We ran r²SCAN on Sc$_7$Co$_2$Te$_2$ (space group Imm2) (remark: metallic, and in good metals electrons carry most of the heat) and found that its bulk modulus divided by modulus of rigidity is 2.21, its v$_l$ is 4.95 km s⁻¹, its sound velocity v$_T$ (shear mode) is 2.63 km s⁻¹, its average sound speed v$_{avg}$ is 2.93 km s⁻¹, its T$_D$ is 315 K and its glass limit of κ$_{lat}$ is 0.74 W m⁻¹ K⁻¹. When Co4CuAl5 (space group P4/mmm) is calculated with r²SCAN (remark: metallic, and in good metals electrons carry most of the heat), the bulk modulus divided by modulus of rigidity is 1.50, the v$_l$ is 7.19 km s⁻¹, the sound velocity v$_T$ (shear mode) is 4.27 km s⁻¹, the average sound speed v$_{avg}$ is 4.73 km s⁻¹, the T$_D$ is 621 K and the glass limit of κ$_{lat}$ is 1.7 W m⁻¹ K⁻¹. When CuIn2Se3S (space group P1) is calculated with r²SCAN+rVV10 (remark: metallic, and in good metals electrons carry most of the heat), the bulk modulus divided by modulus of rigidity is 2.89, the v$_l$ is 3.29 km s⁻¹, the sound velocity v$_T$ (shear mode) is 1.60 km s⁻¹, the average sound speed v$_{avg}$ is 1.80 km s⁻¹, the T$_D$ is 183 K and the glass limit of κ$_{lat}$ is 0.42 W m⁻¹ K⁻¹. When Cu$_2$Ga$_2$Te$_3$S (space group C2) is calculated with r²SCAN+rVV10, the bulk modulus divided by modulus of rigidity is 2.10, the v$_l$ is 4.25 km s⁻¹, the sound velocity v$_T$ (shear mode) is 2.29 km s⁻¹, the average sound speed v$_{avg}$ is 2.56 km s⁻¹, the T$_D$ is 262 K and the glass limit of κ$_{lat}$ is 0.58 W m⁻¹ K⁻¹. When La$_3$SbS$_2$ (space group Immm) is calculated with r²SCAN+rVV10 (remark: metallic, and in good metals electrons carry most of the heat), the bulk modulus divided by modulus of rigidity is 1.87, the v$_l$ is 4.63 km s⁻¹, the sound velocity v$_T$ (shear mode) is 2.59 km s⁻¹, the average sound speed v$_{avg}$ is 2.88 km s⁻¹, the T$_D$ is 281 K and the glass limit of κ$_{lat}$ is 0.59 W m⁻¹ K⁻¹. We ran r²SCAN on Rh2ZnAl8 (space group C2/m) (remark: metallic, and in good metals electrons carry most of the heat) and found that its bulk modulus divided by modulus of rigidity is 1.97, its v$_l$ is 6.56 km s⁻¹, its sound velocity v$_T$ (shear mode) is 3.61 km s⁻¹, its average sound speed v$_{avg}$ is 4.02 km s⁻¹, its T$_D$ is 483 K and its glass limit of κ$_{lat}$ is 1.2 W m⁻¹ K⁻¹. When Fe2Al3Si3 (space group P21/c) is calculated with r²SCAN (remark: metallic, and in good metals electrons carry most of the heat), the bulk modulus divided by modulus of rigidity is 1.57, the v$_l$ is 8.09 km s⁻¹, the sound velocity v$_T$ (shear mode) is 4.75 km s⁻¹, the average sound speed v$_{avg}$ is 5.26 km s⁻¹, the T$_D$ is 666 K and the glass limit of κ$_{lat}$ is 1.8 W m⁻¹ K⁻¹. When La$_2$Mg$_4$IrPd (space group Amm2) is calculated with r²SCAN (remark: metallic, and in good metals electrons carry most of the heat), the bulk modulus divided by modulus of rigidity is 2.35, the v$_l$ is 3.98 km s⁻¹, the sound velocity v$_T$ (shear mode) is 2.07 km s⁻¹, the average sound speed v$_{avg}$ is 2.32 km s⁻¹, the T$_D$ is 242 K and the glass limit of κ$_{lat}$ is 0.55 W m⁻¹ K⁻¹. We ran r²SCAN on SrRhTeO$_6$ (space group P312) and found that its bulk modulus divided by modulus of rigidity is 2.23, its v$_l$ is 5.55 km s⁻¹, its sound velocity v$_T$ (shear mode) is 2.94 km s⁻¹, its average sound speed v$_{avg}$ is 3.28 km s⁻¹, its T$_D$ is 405 K and its glass limit of κ$_{lat}$ is 1.1 W m⁻¹ K⁻¹. When monoclinic KTi2Cl6 (space group C2/m) is calculated with r²SCAN+U+rVV10, the bulk modulus divided by modulus of rigidity is 2.23, the v$_l$ is 3.92 km s⁻¹, the sound velocity v$_T$ (shear mode) is 2.08 km s⁻¹, the average sound speed v$_{avg}$ is 2.32 km s⁻¹, the T$_D$ is 231 K and the glass limit of κ$_{lat}$ is 0.50 W m⁻¹ K⁻¹. We ran r²SCAN on NdOF (space group Pnma) and found that its bulk modulus divided by modulus of rigidity is 2.70, its v$_l$ is 5.21 km s⁻¹, its sound velocity v$_T$ (shear mode) is 2.60 km s⁻¹, its average sound speed v$_{avg}$ is 2.91 km s⁻¹, its T$_D$ is 361 K and its glass limit of κ$_{lat}$ is 1.0 W m⁻¹ K⁻¹. We ran r²SCAN on YAu$_3$Al (space group P2$_1$/m) (remark: metallic, and in good metals electrons carry most of the heat) and found that its bulk modulus divided by modulus of rigidity is 4.10, its v$_l$ is 3.56 km s⁻¹, its sound velocity v$_T$ (shear mode) is 1.53 km s⁻¹, its average sound speed v$_{avg}$ is 1.73 km s⁻¹, its T$_D$ is 191 K and its glass limit of κ$_{lat}$ is 0.51 W m⁻¹ K⁻¹. When CaHf$_2$Rh$_3$ (space group P4/mmm) is calculated with r²SCAN (remark: metallic, and in good metals electrons carry most of the heat), the bulk modulus divided by modulus of rigidity is 2.39, the v$_l$ is 4.21 km s⁻¹, the sound velocity v$_T$ (shear mode) is 2.18 km s⁻¹, the average sound speed v$_{avg}$ is 2.44 km s⁻¹, the T$_D$ is 275 K and the glass limit of κ$_{lat}$ is 0.68 W m⁻¹ K⁻¹. When FeSb2Se4 (space group C2/m) is calculated with r²SCAN+rVV10, the bulk modulus divided by modulus of rigidity is 2.67, the v$_l$ is 2.82 km s⁻¹, the sound velocity v$_T$ (shear mode) is 1.41 km s⁻¹, the average sound speed v$_{avg}$ is 1.58 km s⁻¹, the T$_D$ is 160 K and the glass limit of κ$_{lat}$ is 0.36 W m⁻¹ K⁻¹. We ran r²SCAN on NaSH (space group P2$_1$/m) and found that its bulk modulus divided by modulus of rigidity is 2.05, its v$_l$ is 4.55 km s⁻¹, its sound velocity v$_T$ (shear mode) is 2.47 km s⁻¹, its average sound speed v$_{avg}$ is 2.76 km s⁻¹, its T$_D$ is 319 K and its glass limit of κ$_{lat}$ is 0.80 W m⁻¹ K⁻¹. When TiCu$_6$Al$_6$ (space group Immm) is calculated with r²SCAN (remark: metallic, and in good metals electrons carry most of the heat), the bulk modulus divided by modulus of rigidity is 1.60, the v$_l$ is 6.67 km s⁻¹, the sound velocity v$_T$ (shear mode) is 3.90 km s⁻¹, the average sound speed v$_{avg}$ is 4.32 km s⁻¹, the T$_D$ is 540 K and the glass limit of κ$_{lat}$ is 1.4 W m⁻¹ K⁻¹. We ran r²SCAN on Ba$_2$SrMg$_2$In$_2$ (space group R$\bar{3}$m) (remark: metallic, and in good metals electrons carry most of the heat) and found that its bulk modulus divided by modulus of rigidity is 1.00, its v$_l$ is 2.90 km s⁻¹, its sound velocity v$_T$ (shear mode) is 1.90 km s⁻¹, its average sound speed v$_{avg}$ is 2.08 km s⁻¹, its T$_D$ is 189 K and its glass limit of κ$_{lat}$ is 0.35 W m⁻¹ K⁻¹. When Ti2MnCoIr2Ga2 (space group P-4m2) is calculated with r²SCAN (remark: metallic, and in good metals electrons carry most of the heat), the bulk modulus divided by modulus of rigidity is 2.56, the v$_l$ is 5.05 km s⁻¹, the sound velocity v$_T$ (shear mode) is 2.56 km s⁻¹, the average sound speed v$_{avg}$ is 2.87 km s⁻¹, the T$_D$ is 355 K and the glass limit of κ$_{lat}$ is 0.98 W m⁻¹ K⁻¹. We ran r²SCAN+U on BaCo(SeO$_4$)$_2$ (space group R$\bar{3}$) and found that its bulk modulus divided by modulus of rigidity is 1.74, its v$_l$ is 4.44 km s⁻¹, its sound velocity v$_T$ (shear mode) is 2.54 km s⁻¹, its average sound speed v$_{avg}$ is 2.82 km s⁻¹, its T$_D$ is 350 K and its glass limit of κ$_{lat}$ is 0.92 W m⁻¹ K⁻¹. We ran r²SCAN on FeB$_4$ (space group Pnnm) (remark: metallic, and in good metals electrons carry most of the heat) and found that its bulk modulus divided by modulus of rigidity is 1.38, its v$_l$ is 11.0 km s⁻¹, its sound velocity v$_T$ (shear mode) is 6.66 km s⁻¹, its average sound speed v$_{avg}$ is 7.36 km s⁻¹, its T$_D$ is 1140 K and its glass limit of κ$_{lat}$ is 3.7 W m⁻¹ K⁻¹. We ran r²SCAN on Ho$_3$Ir$_2$Ge$_3$ (space group Cmcm) (remark: metallic, and in good metals electrons carry most of the heat) and found that its bulk modulus divided by modulus of rigidity is 2.06, its v$_l$ is 4.15 km s⁻¹, its sound velocity v$_T$ (shear mode) is 2.25 km s⁻¹, its average sound speed v$_{avg}$ is 2.51 km s⁻¹, its T$_D$ is 277 K and its glass limit of κ$_{lat}$ is 0.66 W m⁻¹ K⁻¹. When CsLiF$_2$ (space group C2/c) is calculated with r²SCAN, the bulk modulus divided by modulus of rigidity is 2.76, the v$_l$ is 3.40 km s⁻¹, the sound velocity v$_T$ (shear mode) is 1.68 km s⁻¹, the average sound speed v$_{avg}$ is 1.88 km s⁻¹, the T$_D$ is 215 K and the glass limit of κ$_{lat}$ is 0.55 W m⁻¹ K⁻¹. We ran r²SCAN on Hf(Se$_2$O$_5$)(SeO$_4$) (space group Cc) and found that its bulk modulus divided by modulus of rigidity is 2.28, its v$_l$ is 4.16 km s⁻¹, its sound velocity v$_T$ (shear mode) is 2.19 km s⁻¹, its average sound speed v$_{avg}$ is 2.45 km s⁻¹, its T$_D$ is 290 K and its glass limit of κ$_{lat}$ is 0.75 W m⁻¹ K⁻¹. We ran r²SCAN on BaLaAg$_5$Al$_5$ (space group Pmmm) (remark: metallic, and in good metals electrons carry most of the heat) and found that its bulk modulus divided by modulus of rigidity is 1.83, its v$_l$ is 4.64 km s⁻¹, its sound velocity v$_T$ (shear mode) is 2.61 km s⁻¹, its average sound speed v$_{avg}$ is 2.90 km s⁻¹, its T$_D$ is 314 K and its glass limit of κ$_{lat}$ is 0.72 W m⁻¹ K⁻¹. When Si (space group Cm) is calculated with r²SCAN, the bulk modulus divided by modulus of rigidity is 1.72, the v$_l$ is 8.43 km s⁻¹, the sound velocity v$_T$ (shear mode) is 4.82 km s⁻¹, the average sound speed v$_{avg}$ is 5.36 km s⁻¹, the T$_D$ is 575 K and the glass limit of κ$_{lat}$ is 1.3 W m⁻¹ K⁻¹. Experimentally, Si (Fd-3m) has a longitudinal speed of sound of 8.99 km/s (single crystal) and a Debye temperature of 645 K (single crystal, 280 K). Experimentally, Si (cubic, Fd-3m) has a transverse speed of sound of 5.3 km/s. When NaCl is calculated with r²SCAN, the bulk modulus divided by modulus of rigidity is 1.61, the v$_l$ is 4.78 km s⁻¹, the sound velocity v$_T$ (shear mode) is 2.79 km s⁻¹, the average sound speed v$_{avg}$ is 3.09 km s⁻¹, the T$_D$ is 328 K and the glass limit of κ$_{lat}$ is 0.73 W m⁻¹ K⁻¹. When NaCl (Fm-3m) is measured, the longitudinal speed of sound is 4.528 km/s (rock salt, 297 K, Hill average from single-crystal constants, resonance), the transverse speed of sound is 2.591 km/s (NaCl structure, polycrystal, derived from elastic constants and density, VRH average) and the Debye temperature is 280 K (calorimetric, fit at T near theta/2). When weberite Cd$_2$Sb$_2$O$_7$ is calculated with r²SCAN, the bulk modulus divided by modulus of rigidity is 1.98, the v$_l$ is 6.40 km s⁻¹, the sound velocity v$_T$ (shear mode) is 3.51 km s⁻¹, the average sound speed v$_{avg}$ is 3.91 km s⁻¹, the T$_D$ is 503 K and the glass limit of κ$_{lat}$ is 1.4 W m⁻¹ K⁻¹. When Sr3Pd7Au2 (space group R-3m) is calculated with r²SCAN (remark: metallic, and in good metals electrons carry most of the heat), the bulk modulus divided by modulus of rigidity is 2.73, the v$_l$ is 3.93 km s⁻¹, the sound velocity v$_T$ (shear mode) is 1.95 km s⁻¹, the average sound speed v$_{avg}$ is 2.19 km s⁻¹, the T$_D$ is 240 K and the glass limit of κ$_{lat}$ is 0.59 W m⁻¹ K⁻¹. We ran r²SCAN+U on NiGeTaO$_6$ (space group P4$_2$nm) and found that its bulk modulus divided by modulus of rigidity is 2.12, its v$_l$ is 6.79 km s⁻¹, its sound velocity v$_T$ (shear mode) is 3.65 km s⁻¹, its average sound speed v$_{avg}$ is 4.08 km s⁻¹, its T$_D$ is 559 K and its glass limit of κ$_{lat}$ is 1.7 W m⁻¹ K⁻¹. We ran r²SCAN on Ni$_5$B$_2$ (space group C2/c) (remark: metallic, and in good metals electrons carry most of the heat) and found that its bulk modulus divided by modulus of rigidity is 2.90, its v$_l$ is 6.64 km s⁻¹, its sound velocity v$_T$ (shear mode) is 3.23 km s⁻¹, its average sound speed v$_{avg}$ is 3.63 km s⁻¹, its T$_D$ is 518 K and its glass limit of κ$_{lat}$ is 1.7 W m⁻¹ K⁻¹. We ran r²SCAN on ErNiGe2 (space group Cmcm) (remark: metallic, and in good metals electrons carry most of the heat) and found that its bulk modulus divided by modulus of rigidity is 2.71, its v$_l$ is 4.34 km s⁻¹, its sound velocity v$_T$ (shear mode) is 2.16 km s⁻¹, its average sound speed v$_{avg}$ is 2.42 km s⁻¹, its T$_D$ is 280 K and its glass limit of κ$_{lat}$ is 0.72 W m⁻¹ K⁻¹. When Ba$_6$RhPt$_2$Ag (space group R3) is calculated with r²SCAN (remark: metallic, and in good metals electrons carry most of the heat), the bulk modulus divided by modulus of rigidity is 2.45, the v$_l$ is 2.47 km s⁻¹, the sound velocity v$_T$ (shear mode) is 1.27 km s⁻¹, the average sound speed v$_{avg}$ is 1.42 km s⁻¹, the T$_D$ is 124 K and the glass limit of κ$_{lat}$ is 0.24 W m⁻¹ K⁻¹.